First-principles data

r2SCAN predicts that NiFeP4 (space group P2/m, #10) has a ρ × λ (worst axis) of 154 ×10⁻¹⁶ Ω m².
r2SCAN gives AlGa2RhSc3Ge2 (space group Amm2, #38) a ρ × λ (worst axis) of 33.9 ×10⁻¹⁶ Ω m².
r2SCAN gives Be4Ni2Si (space group P63mc, #186) a ρ × λ (worst axis) of 44.1 ×10⁻¹⁶ Ω m².
r2SCAN predicts that YNi2Ga3 (space group P6/mmm) has a ρ × λ (worst axis) of 28.8 ×10⁻¹⁶ Ω m².
r2SCAN predicts that In4AgNi (space group P4/mmm, #123) has a ρ × λ (worst axis) of 13.4 ×10⁻¹⁶ Ω m².
r2SCAN gives Pd6BaSb4 (space group P-6m2, #187) a ρ × λ (worst axis) of 21.5 ×10⁻¹⁶ Ω m².
r2SCAN predicts that MnCr3W2 (space group R-3m, #166) has a ρ × λ (worst axis) of 18.0 ×10⁻¹⁶ Ω m².
r2SCAN gives BaPt4Ge (space group C2/m) a ρ × λ (worst axis) of 88.1 ×10⁻¹⁶ Ω m².